{"formula": "TiAuGa", "sg": "Cmcm", "xc": "r²SCAN", "volume [Å³ per atom]": 16}
{"formula": "barium lanthanum copper selenide BaLaCuSe3", "sg": "Pnma, #62", "xc": "r2SCAN+rVV10", "volume [Å³ per atom]": 28}